Computed values

Within hybrid DFT (HSE06), K2AlO2F (P-3m1, #164) is found to have a m_e* of 0.44 mₑ. Within DFT (PBEsol), Ba2InAsO6 (Fm-3m) is found to have a bulk elastic modulus of 148 GPa. Cu2SnS2Se (Imm2, #44) was studied in PET-OMAD-S (machine-learned potential), where its ΔE_f equals -0.34 eV atom⁻¹. Al3PAsSb (Cm, #8) was studied in DFT (PBEsol) (remark: doubtful), where its mean electronic dielectric constant ε_∞ equals 10.10 and its n_∞ (orientational average) equals 3.178. LuGa3Al2P6 (P3m1, #156) was studied in DFT (LDA), where its harmonic average of the effective mass of holes over crystal directions equals 0.356 mₑ. ordered HgGe0.5Si0.5As2 (I-4, #82) was studied in AM05, where its cell volume per atom equals 24.8 Å³/atom. Within MGGAC, ordered BaS0.25Se0.75 (P4/mmm, #123) (in the Sr4SSe3 lattice) is found to have a calculated electronic band gap of 2.33 eV. ZrTi2CuIn2 (I4/mmm) was studied in DFT (PBEsol), where its cell volume per atom equals 17.8 Å³/atom. Within DFT (r2SCAN), HfZrCo2Zn (Imm2) (+1.5% uniaxial strain along [010]) is found to have a lattice parameter along the a axis of 4.010 Å, a unit cell dimension b of 5.256 Å, a length of lattice vector c of 7.356 Å, a mass density of 9.704 g/cc, an average nearest-neighbor distance of 2.472 Å and a shortest Hf nearest-neighbour distance of 2.616 Å. BaCa3ZnAg (Imm2) was studied in PET-OMAD-S (machine-learned potential), where its bulk elastic modulus equals 23 GPa. Within HSE06+D3, BSeCl (Amm2, #38) (ε_[010] = +2%, uniaxial) is found to have a lattice parameter along the a axis of 3.202 Å, a unit cell dimension b of 7.717 Å, a length of lattice vector c of 6.502 Å, a mass density of 2.588 g/cc, an average nearest-neighbor distance of 1.799 Å and a shortest Se nearest-neighbour distance of 1.961 Å. LuAgSn (P63mc, #186) (in the ScAgSn lattice) was studied in DFT (PBEsol), where its DOS within ~0.2 eV of E_F equals 0.175 states/eV per atom, its direction-averaged Drude plasma frequency equals 2.578 eV, its basal-plane Drude plasma energy ħω_p equals 2.890 eV, its ρ × λ (directional average) equals 46.49 10⁻¹⁶ Ω m², its ab-plane ρ × λ equals 38.01 10⁻¹⁶ Ω m² and its (ρλ)_c equals 83.98 10⁻¹⁶ Ω m². Within DFT (PBEsol), PbCu2O3 (Cmmm, #65) is found to have a Debye temperature from elastic wave velocities of 310.1 K. Within rVV10, VSSe (P3m1, #156) is found to have a DOS within ~0.4 eV of E_F of 0.438 states/eV per atom, a spin polarization near the Fermi level of -27.61 % and a maximum local spin moment of 0.900 μ_B. Within HISS, LuGaAl2Se6 (R3m) is found to have a calculated minimum direct band gap of 1.791 eV. Within N12, CsK2Br3 (P-3m1, #164) is found to have a calculated electronic band gap of 4.34 eV.